formula	symmetry	system	experiment	functional	remark	result
θ-dinickel silicide	P63/mmc	at 6 GPa	-	DFT (LDA)	-	density of states within about 0.2 eV of the Fermi level 0.537 states/eV per atom
HfTe2	-	sheet	-	DFT-PBE	-	density of states within about 0.2 eV of the Fermi level 0.236 states/eV per atom
Bi2La	Cmmm	-	-	PBE+D3(BJ)	-	density of states within about 0.2 eV of the Fermi level 0.526 states/eV per atom
Sc5N4P	C2/m	-1.5% uniaxial strain along [010]	-	SCAN	-	density of states within about 0.2 eV of the Fermi level 0.088 states/eV per atom
NiPt2Re	P4/mmm	on the lattice of FePt2Ni	-	DFT-PBEsol	-	density of states within about 0.2 eV of the Fermi level 1.374 states/eV per atom; largest spin moment on one atom 0.000 μB; Drude plasma energy (mean over directions) 6.481 eV; Drude plasma energy (in the basal plane) 6.391 eV; Drude plasma energy (along c) 6.659 eV; resistivity times mean free path, ρλ (mean over directions) 4.874 10⁻¹⁶ Ω m²
neodymium orthochromite (NdCrO3)	Pm-3m	-	NdCrO3 (orthorhombic perovskite, Pnma): ordered moment 2.6 μB (for Cr, neutron diffraction)	WC	not the ground state	density of states within about 0.2 eV of the Fermi level 1.500 states/eV per atom; spin polarisation near the Fermi level 99.46 %; largest spin moment on one atom 3.227 μB
TaZrC2	R-3m	+2.4% uniaxial strain along [0001]	-	r²SCAN+rVV10	-	density of states within about 0.2 eV of the Fermi level 0.269 states/eV per atom; mean Fermi velocity 7.769 10⁵ m/s
Al2NiTa	I4/mmm	at 6 GPa	-	DFT-PBEsol	-	density of states within about 0.2 eV of the Fermi level 0.758 states/eV per atom; mean Fermi velocity 2.811 10⁵ m/s
ordered Hf0.75Zr0.25	Pmm2	at 0.5 GPa	-	DFT (LDA)	-	density of states within about 0.2 eV of the Fermi level 0.828 states/eV per atom; mean Fermi velocity 3.202 10⁵ m/s
Ti3ZrTe4P2	-	sheet	-	DFT-PBEsol	-	density of states within about 0.2 eV of the Fermi level 0.458 states/eV per atom
CdFeO2	P4/mmm	at 3 GPa	-	PW91+U	-	density of states within about 0.2 eV of the Fermi level 0.069 states/eV per atom; spin polarisation near the Fermi level 63.95 %; largest spin moment on one atom 3.701 μB
In2NAs	R3m	+3% biaxial strain in the (11-20) plane	-	optB88-vdW	-	density of states within about 0.2 eV of the Fermi level 0.221 states/eV per atom
Al6NbTi	P4/mmm	-	-	DFT-PBE	-	density of states within about 0.2 eV of the Fermi level 0.295 states/eV per atom
Hf3SnC2Ge2	Pmm2	-	-	DFT-PBE	-	density of states within about 0.2 eV of the Fermi level 0.469 states/eV per atom
V3HfN4	Cmmm	-	-	DFT-PBEsol	-	density of states within about 0.2 eV of the Fermi level 0.674 states/eV per atom; spin polarisation near the Fermi level 19.99 %; largest spin moment on one atom 0.483 μB
AlAuI4	R-3m	-	-	r²SCAN+D3(BJ)-ATM+SOC	-	density of states within about 0.2 eV of the Fermi level 0.778 states/eV per atom
Nb3Zr	Cmmm	-2.4% biaxial strain in the (001) plane	-	DFT-PBEsol	-	density of states within about 0.2 eV of the Fermi level 1.536 states/eV per atom; mean Fermi velocity 3.595 10⁵ m/s; energy relative to the unstrained cell 7.211 meV/atom; mean in-plane stress, positive in tension -3.013 GPa
TaW2	I4/mmm	-	-	DFT-PBEsol	-	density of states within about 0.2 eV of the Fermi level 0.366 states/eV per atom; mean Fermi velocity 8.158 10⁵ m/s
HfVTiS6	-	sheet	-	DFT-PBE	-	density of states within about 0.2 eV of the Fermi level 0.445 states/eV per atom; spin polarisation near the Fermi level 70.46 %; largest spin moment on one atom 0.869 μB
ordered Hf0.5Zr0.5N	P-6m2	-	-	DFT-PBE	-	density of states within about 0.2 eV of the Fermi level 0.265 states/eV per atom
CdAg2	I4/mmm	-0.75% biaxial strain in the (001) plane	-	vdW-DF-cx	-	density of states within about 0.2 eV of the Fermi level 0.286 states/eV per atom; energy relative to the unstrained cell 0.835 meV/atom; mean in-plane stress, positive in tension -0.748 GPa
AlNbTiC	P-3m1	-	-	DFT-PBE	-	density of states within about 0.2 eV of the Fermi level 0.303 states/eV per atom
Al4Cu3Ni	P4/mmm	-	-	vdW-DF-C09	-	density of states within about 0.2 eV of the Fermi level 0.229 states/eV per atom
NbWS4	P-6m2	-	-	DFT-r2SCAN	-	density of states within about 0.2 eV of the Fermi level 0.418 states/eV per atom